MoAu7 in Fm-3m by PET-OMat-S (machine-learned potential) -> bulk modulus 130 GPa